HSE06 on r2SCAN geometries run on In2O3 in the amorphous phase, O atom (bonded to 3 In; 3.46 Å from the defect) at interstitial H (charge +1; as a hydroxyl; nearest metals In at 2.6 Å, In at 2.7 Å, In at 3.1 Å, In at 3.3 Å and In at 3.4 Å) (remark: such values missed their lab check; a learned potential made the glass; includes a lasting rearrangement of the glass) finished: C_Q(¹⁷O) = 4.52 MHz
r2SCAN with HSE06 band edges run on Al7BN8 (Cm), gold substituting for boron, ordered alloy (remark: spin-orbit coupling matters here, and is left out; less sure for a partly filled d or f shell; a lower state may be missing; the host's gap may be too narrow) finished: (0/+) defect level above the top of the valence band = 1.02 eV, donor ionization energy (0/+) = 4.06 eV, acceptor ionization energy (-/0) = 1.73 eV, (-/0) defect level below the bottom of the conduction band = 3.36 eV
hybrid DFT (HSE06) run on hexagonal La2O3 (P-3m1), Al on La's site next to a vacancy of O, charge -2, spin 1, on the O site with 4 La at a mean 2.39 Å, about C1 symmetry, nucleus: La with 7 O at 2.32 to 2.73 Å, 6.76 Å from the atom with the most spin (remark: hardly checked against measurements for such a metal; the ground state is unsure; probably depends on the cell's size; the orbital term is left out, and may be large; the isotropic part lacks core polarization) finished: smallest-magnitude principal value of the ¹³⁹La hyperfine tensor = 15.4 MHz, intermediate-magnitude principal value of the ¹³⁹La hyperfine tensor = 16.2 MHz, eigenvalue of the ¹³⁹La hyperfine interaction tensor with the largest absolute value = 16.4 MHz
rev-vdW-DF2 run on amorphous HfO2 surface model (OH coverage = 6.7 nm⁻²), band of the antisymmetric Hf-O stretch of OH bonded to two Hf (one mode per cell) at the reacting site before the step O-H* + O-HfCl3* → (O)2HfCl2* + HCl (earlier: HfCl4 binds at O-H and loses Cl as HCl), in-plane cell area of 1.2 nm² (remark: one small patch, and a learned potential made the glass) finished: d_avg of the bonds involved in the stretching mode = 2.134 angstrom
DFT (r2SCAN) run on gallium zinc oxide (amorphous, 1 Ga per 1 Zn), O atom (bonded to 1 Ga and 2 Zn; 3.12 Å from the defect) at an O vacancy (charge 0; the missing O was bonded to 2 Ga and 1 Zn; nearest metals Ga at 1.4 Å, Zn at 1.9 Å, Ga at 2.0 Å, Ga at 3.3 Å and Ga at 3.4 Å) (remark: not checked against measurements; a learned potential made the glass; with the core hole its sign may differ) finished: O 1s binding energy shift without final-state effects, relative to the O average in the defect-free film = -0.48 eV, O 1s binding energy shift in the initial-state approximation, relative to the same atom without the defect = -0.13 eV
RPBE//r2SCAN+rVV10 run on otherwise clean GaAs(110), strained by +1.5% in its plane, reaction CH3* + H* → CH4(g) (recombinative desorption) at two bonded surface atoms (Ga-CH3 and As-H), 1.39 nm² cell (remark: r2SCAN+rVV10 missed its lab check on barriers; a higher saddle may lie on the way) finished: E_act = 1.50 eV, energy barrier of the reverse surface reaction, from adsorbed products = 2.02 eV
DFT (r2SCAN) run on one additional He atom incorporated in an amorphous WN matrix, in one cell, at the highest saddle of the easiest endless path, with nearby atoms N 1.97, N 2.00, N 2.01, N 2.10, W 2.16, W 2.44, W 2.51, W 2.72 Å away (remark: a learned potential made the glass) finished: AIM charge of He = -0.07 e, partial atomic volume Ω_He (rough estimate) = 5.7 Å3, greatest distance moved by a host atom (one of the nitrogen atoms) = 0.41 angstrom
HSE06-D3(BJ)//r2SCAN+rVV10 run on non-crystalline Si3N4 with surface concentrations [NH2] = 4.3 nm⁻² and [NH] = 4.3 nm⁻², etch step (*N)2(*NH)Si(OH) + H2O(g) + H2O(g) → (*N)2Si(OH)2···*NH2 + H2O(g) (H2O adding across the Si-N back bond (to *NH), with a second H2O as the proton's relay), Si bound before reaction to one O (1.64 Å) and three N (1.71, 1.79 and 1.86 Å), 1.16 nm² in-plane cell (remark: not checked against measurements; its edge-sharing tetrahedra may be unusually reactive; one patch of a glass that a learned potential made; one site of one small amorphous model; other bonds change too; the surface is metastable, as it has a lower form) finished: ΔE (separated reactants → separated products) = -2.36 eV, reaction energy ΔE_r (free reactants to adsorbed products, desorption excluded) = -3.03 eV, desorption energy of the gas-phase product = 0.67 eV
DFT (LDA) run on rutile TiO2 with 4 Sb for Ti and 1 Ti vacancy in 12 formula units, lowest arrangement found, stress-free, space group Pmm2, the ideal rutile cell's axes a ≤ b (remark: the same calculation in r2SCAN+rVV10 missed its lab check; the rutile cell can't hold a distortion that may lower it; the cell is polar, so this may be a frozen ferroelectric's response; undoped rutile TiO2 comes out much too soft) finished: ω_soft (E ∥ a) = 57 cm⁻¹, frequency of the b-polarised soft phonon = 57 cm⁻¹, soft-mode frequency ω_s in the c direction = 88 cm⁻¹, proportion of the ionic dielectric response along a arising from the soft phonon = 0.40, proportion of the ionic dielectric response along b arising from the soft phonon = 0.40, soft-mode fraction of the ionic dielectric constant along c = 0.68
HSE06 on r2SCAN geometries run on amorphous In-Ga oxide (In:Ga = 1:1), In atom (bonded to 5 O; to 6 O without the defect; 3.99 Å from the defect) at an O vacancy holding one H (charge -1; as H on metal; the missing O was bonded to 1 In and 2 Ga; nearest metals Ga at 1.7 Å, In at 2.0 Å, Ga at 3.0 Å, Ga at 3.5 Å and Ga at 3.5 Å) (remark: such values missed their lab check, which had only other elements; a learned potential made the glass; it may ionize in a larger cell; metals trap two of the electrons, and in HSE06 such forms are almost never as stable as charge +1; includes a lasting rearrangement of the glass) finished: quadrupole coupling constant C_Q of ¹¹⁵In = 303 MHz
rev-vdW-DF2 run on (101) surface of α-cristobalite SiO2 with 4.9 Q³ silanols/nm², band of the O-H stretch of OH bonded to Hf (the 2nd highest in wavenumber of 3 such; one mode per cell) at the reacting site after the step O-Hf(C5H5)(OH)2* + H2O → O-Hf(OH)3* + CpH (earlier: HfCp(NMe2)3 binds at O-H and loses NMe2 as HNMe2, then H2O replaces the grafted group's NMe2 with OH, releasing HNMe2 (twice)), in-plane cell area of 1.6 nm² (remark: the product may have lower forms) finished: d_avg of the bonds involved in the stretching mode = 0.968 angstrom
BEEF-vdW on rescaled rev-vdW-DF2 geometries run on layer of N atoms adsorbed on the (110) surface of Al3Ti terminated by Al, θ_N = 5.7 atoms/nm² (remark: the same calculation in rev-vdW-DF2 missed its lab check on pure metals) finished: per-N average adsorption energy relative to gaseous NH3 minus 3/2 gaseous H2, negative if exothermic = -0.30 eV
rev-vdW-DF2 run on Ta(CH3)3Cl2* ⟶ Ta(CH3)3Cl* + Cl* on a 7.9 nm⁻² Cl-precovered, Si-terminated TaSi2(10-12) surface, in-plane cell area 1.53 nm² (remark: this method missed its lab check on clean surfaces' barriers; the layer has a lower arrangement that the search missed; the surface itself rearranges; counts from the reactant's rearranged layer; the top may be too high, as its layer is in a higher form than the reactant's; may include a further rebuilding of the surface; no saddle was found on the path; it binds differently on the clean surface) finished: E_max(covered) − E_max(clean) along the proposed path, each referenced to the gas = 1.81 eV
DFT-PBEsol run on a single Y adatom on bare MgO(100) (remark: the same calculation in r2SCAN+rVV10 missed its lab check on barriers; the program warned about an electronic state) finished: lowest-barrier direction's hop activation energy = 0.713 eV
B2GP-PLYP-D3(BJ)//ωB97X-D3(BJ) run on the gas-phase dissociative ionization e⁻ + Co(CO)2(NO)(NMe3) → Co(CO)2(NO) + NMe3⁺ + 2 e⁻ (remark: not checked against measurements) finished: thermochemical threshold E_th(0 K) = 8.96 eV
HISS + transition-state theory with r2SCAN prefactors run on oxygen vacancy in amorphous In–Ga–Zn–O (In:Ga:Zn = 10:1:1), sample #2, 177 atoms (remark: a learned potential made the glass; not checked against measurements) finished: log10 of the Arrhenius prefactor of the diffusivity in cm²/s for charge +2 between 100 and 400 °C = -2.6